Simulation summary

RPBE run on isolated Co adatom at the B-type step (triangular microfacet) on Pt(111) (remark: the same calculation in r2SCAN+rVV10 missed its lab check on metal adatoms; the program warned about an electronic state) finished: adsorption energy at the step foot, relative to the free atom (negative = bound) = -3.828 eV
r2SCAN+rVV10 run on a vacancy of Se beside a vacancy of Se in the same plane in free-standing monolayer 1T-SnSe2 (remark: a shallow level, mostly set by the cell's size; depends on the cell's size; such values missed their lab check) finished: E(+/2+) - E_VBM = 0.28 eV, E_CBM - E(+/2+) = 0.83 eV, (+2/+1) charge transition level relative to the vacuum level = -6.06 eV
r2SCAN+rVV10//rev-vdW-DF2 run on reaction CNH2* → NH2* + C* on Si-terminated hexagonal MoSi2(10-11) (remark: not checked against measurements) finished: ΔrE for separately adsorbed species = -1.25 eV
harmonic transition-state theory on RPBE//rev-vdW-DF2 run on the reaction ring-C6* → chain-C6* on Ir(111), chain-C6: a chain of bare carbon atoms, ring-C6: a ring of bare carbon atoms finished: lg(k_fwd/s⁻¹) at 200 °C = -0.8, lg(k_fwd/s⁻¹) at 300 °C = 1.8, lg(k_fwd/s⁻¹) at 400 °C = 3.6, log10(k_−1/s⁻¹), reverse step, T = 300 °C = -1.6
r2SCAN run on amorphous In-Ga-Zn oxide (In:Ga:Zn = 3:2:1), In atom (bonded to 5 O; 3.62 Å from the defect) at interstitial H (charge -1; as H on metal; nearest metals In at 1.7 Å, In at 2.0 Å, Ga at 2.6 Å, Ga at 2.7 Å and Ga at 3.5 Å) (remark: such values missed their lab check, which had only other elements; a learned potential made the glass; usually not the lowest form at this charge) finished: indium-115 quadrupolar coupling C_Q = -245 MHz, EFG tensor asymmetry = 0.50
rev-vdW-DF2//r2SCAN+rVV10 run on bare TiN(100), reaction [C4H9O3P]H* + MoOCl4 → [C4H9O3P]MoOCl3* + HCl at a full inhibitor layer of butylphosphonic acid (bound by BuPO3H2 → PC4H10O3* + ½ H2; 5.6 per nm²), less one molecule per cell,, 1.78 nm² cell (remark: not checked against measurements) finished: transition-state energy relative to the separated reactants = 0.32 eV, ΔE_rxn (separated reactants → adsorbed products) = -0.88 eV, ΔEr for non-interacting reactants going to non-interacting products = -0.45 eV
PBEsol run on rutile TiO2 with 2 Ga for Ti and 1 O vacancy in 8 formula units, lowest arrangement found, (110) film clamped to the lattice of MoO2, space group P1, the ideal rutile cell's axes a ≤ b (remark: not checked against measurements; for one orientation of the dopants; undoped rutile TiO2 comes out much too soft; includes local shifts around the defects) finished: mean polar displacement Δ_Ti along a = 0.012 Å, average polar displacement of Ti along b = 0.050 Å, average polar shift of Ti in the c direction = 0.061 Å
r2SCAN run on the asymmetric 73° grain boundary (1 0 -1)/(2 -1 -9) in D023 Al3Zr finished: largest interstitial void radius (void center to nearest nucleus) = 2.43 Å
scalar-relativistic r2SCAN run on two-atom system of uncharged Rh and Ag in free space, lowest-energy spin-unrestricted solution found finished: ⟨S**2⟩ at r = 0.35 Å = 6.03, ⟨S**2⟩ at r = 0.4 Å = 6.04, ⟨S**2⟩ at r = 0.45 Å = 12.03, ⟨S**2⟩ at r = 0.5 Å = 6.04, ⟨S**2⟩ at r = 0.6 Å = 0.29, ⟨S**2⟩ at r = 0.7 Å = 0.00
LAK on r2SCAN geometries run on amorphous oxide with a metal composition of In:Ga:Zn = 4:1:1, O atom (bonded to 2 In and 2 Zn; 2.55 Å from the defect) at an O vacancy (charge +2; the missing O was bonded to 2 In, 1 Ga and 1 Zn; nearest metals Ga at 2.3 Å, In at 2.3 Å, In at 2.5 Å, Zn at 2.7 Å and In at 3.6 Å) (remark: such values missed their lab check; a learned potential made the glass; includes a lasting rearrangement of the glass) finished: C_Q(¹⁷O) = 2.03 MHz
PBEsol run on Cu at the Σ5 [001] symmetric tilt grain boundary with (310) boundary plane in fcc Al, solute concentration per unit boundary area: 0.99 nm⁻² (remark: the same calculation in r2SCAN missed its lab check) finished: ΔE_seg of the lowest-energy segregation site vs. the most stable bulk Al site (negative = favourable) = -0.50 eV
transition-state theory on optB88-vdW//r2SCAN+rVV10 run on OH-terminated amorphous SiO₂ (4.1 OH nm⁻²), tetrakis(dimethylamido)hafnium adsorbed on a full inhibitor layer of trimethoxy(phenyl)silane (bound by SiPh(OMe)3 + H* → SiC8H11O2* + CH4O; 2.1 per nm²), 1.45 nm² supercell, gas pressure 10 Pa (remark: not checked against measurements; one patch of a glass that a learned potential made; the slab has a lower form; with estimated vibrations) finished: log₁₀ of the equilibrium fractional surface coverage of the undissociated molecule at 250 °C, reactions excluded = -5.1
HSE06 on r2SCAN geometries run on amorphous In-Ga-Zn oxide (In:Ga:Zn = 2:2:1), Ga atom (bonded to 5 O; to 4 O without the defect; 2.58 Å from the defect) at interstitial H (charge -1; as a hydroxyl; nearest metals Ga at 2.4 Å, Zn at 2.4 Å, Ga at 2.6 Å, In at 2.8 Å and Zn at 2.9 Å) (remark: such values missed their lab check; a learned potential made the glass; it may ionize in a larger cell; metals trap two of the electrons, and in HSE06 such forms are almost never as stable as charge +1) finished: nuclear quadrupole coupling constant C_Q of ⁷¹Ga = -20.8 MHz
HSE06 on r2SCAN+rVV10 geometries run on freestanding (011)-oriented Hf₀.₅Zr₀.₅O₂ thin film 8 cation layers thick, cut from the ferroelectric orthorhombic Pca2_1 phase, polar axis along c, alternating Hf and Zr planes, 2 OH⁻ adsorbed on the positive surface and 2 H⁺ on the negative surface per 37 Å² cell (remark: not checked against measurements; sensitive to the arrangement of H; the k-mesh can miss a band edge) finished: electron affinity of the P+ face measured from the bulk EC = 1.04 eV, bulk-based EA of the negatively polarized surface = 0.13 eV
PBE0-D3(BJ)//ωB97X-D3(BJ) run on gas-phase reaction WCl5 + Si(OH)2(OSiH3)2 → W(OSi(OH)(OSiH3)2)Cl4 + HCl, second reactant: a molecular model of a geminal silanol; surface modeled: silica (remark: not checked against measurements; strong spin-orbit coupling is left out) finished: activation enthalpy at 298 K relative to the separated reactants on the doublet surface = -22.3 kJ/mol
LDA run on polar o-HfO₂ with 3.12% of the cations replaced by Sr and 1.56% of the O sites left vacant as compensation, Hf₃₁SrO₆₃ SQS (one configuration), (111) film, in-plane strain 0% biaxial, single domain, long axis labelled 1, polarization axis labelled 3 with its sense taken from the fluorite parent (remark: not checked against measurements) finished: piezoelectric coefficient e33 = -1.47 C m⁻², piezoelectric coefficient e31 = -1.16 C m⁻², piezoelectric coefficient e32 = -1.45 C m⁻², piezoelectric coefficient e15 = -0.15 C m⁻², piezoelectric coefficient e24 = 0.63 C m⁻²
RPBE on rescaled rev-vdW-DF2 geometries run on single B-for-Ru substitution 4.3 Å under the terminating Al plane of RuAl(100), relaxed B position: off-site (remark: the same calculation in rev-vdW-DF2 missed its lab check on pure metals) finished: reaction energy of B-for-Ru substitution by BH₃ gas, with 3/2 H₂(g) and solid Ru as by-products = 1.39 eV
PBEsol ΔSCF on r2SCAN geometries run on sinoite (Si₂N₂O), O_N–O_N, charge -2, atom: O with 2 Si at 1.63 to 1.74 Å, part of the defect (remark: such values missed their lab check) finished: O 1s binding energy shift with respect to the pristine bulk = -2.67 eV
HSE06 run on diamond cubic Si in Fd3̄m, cubic, Cd_Si defect, charge 0, spin 1, about C3v symmetry, nucleus: Si with 3 Si at 2.31 to 2.34 Å and 1 Cd at 2.57 Å, with the most spin, mean of 3 alike (remark: the ground state is unsure; the isotropic part lacks core polarization) finished: weakest principal silicon-29 hyperfine coupling = -19.7 MHz, ²⁹Si hyperfine parameter A2 (principal values ordered by magnitude) = -20.6 MHz, largest-magnitude principal component of A(²⁹Si) = -73.1 MHz
HSE06 run on monoclinic HfO₂, F_O–Si_Hf, most favourable atomic arrangement for each defect charge (remark: the supercell may bias an open shell's anisotropy; a charge isn't stable at this strain; not checked against measurements) finished: change in defect formation energy at +1.5% volumetric strain under hydrostatic deformation, charge state 0 = -37 meV, formation enthalpy change of the defect in charge state 0 with -2% equibiaxial strain in the (001) plane = -100 meV, formation enthalpy change of the defect in charge state 0 with +2% equibiaxial strain in the (001) plane = 10 meV, strain-induced shift in formation energy for charge state q = 0, uniaxial stress along [100], ε = +1% = -13 meV
harmonic transition-state theory on optB88-vdW//rev-vdW-DF2 run on reaction Mo(CH2CHCH2)Cp(CO)2* → Mo(CH2CHCH)Cp(CO)2* + H* on Mo(110) (remark: the same calculation in rev-vdW-DF2 missed its lab check on barriers; it probably has a faster way to split) finished: lg(k_fwd/s⁻¹) at 200 °C = 6.9, lg(k_fwd/s⁻¹) at 300 °C = 8.1, lg(k_fwd/s⁻¹) at 400 °C = 9.0, log10 of the site-normalized backward rate constant in s⁻¹ at unit coverages, 300 °C = -2.7, log₁₀ of the surface reaction probability per collision from the gas phase at 300 °C = 0.0
r2SCAN run on the (20-23)[1-210] symmetric tilt grain boundary in hcp Hf (remark: this method missed its lab check) finished: grain boundary energy (γgb) = 0.799 J m-2, excess volume divided by interface area, δV = 0.09 Å
r2SCAN on PBEsol geometries run on tetragonal CuAl₂ in I4/mcm, tetragonal, randomly distributed O interstitials, 11.9 defects per 100 lattice sites (remark: a cell changed shape, which a film might not allow) finished: DOS at EF = 0.27 states/(eV atom)
r2SCAN+rVV10 run on initially bare Ge(100), with buckled dimers (p(2×2)), after adsorbing 6.3 O per nm², reaction 1/2 O2(g) → O(surface), 1.28 nm² cell (remark: this method missed its lab check on metals; a rebuilt layer, which a real surface needn't reach) finished: average ΔE of reaction over the coverage range from zero to the present coverage = -2.76 eV, coverage-averaged reaction energy, 3.1 nm⁻² → this coverage = -2.89 eV